alpha-Al2O3 (R-3c), C on Al's site next to Ge on Al's site, in its lowest form at each charge by r²SCAN (remark: the supercell may bias an open shell's anisotropy; not checked against measurements) -> slope of the formation energy with tensile biaxial strain in the (001) plane (charge +1, Fermi level at the valence band top) 205 meV/%, slope of the formation energy with tensile strain under uniaxial stress along [100] (charge +1, Fermi level at the valence band top) 72 meV/%
ferroelectric orthorhombic hafnium oxide, Si_Hf-Ti_Hf pair, in its lowest form at each charge by r²SCAN (remark: the supercell may bias an open shell's anisotropy; not checked against measurements) -> slope of the formation energy with tensile biaxial strain in the (001) plane (charge -1, Fermi level at the valence band top) 24 meV/%, slope of the formation energy with tensile strain under uniaxial stress along [100] (charge -1, Fermi level at the valence band top) -68 meV/%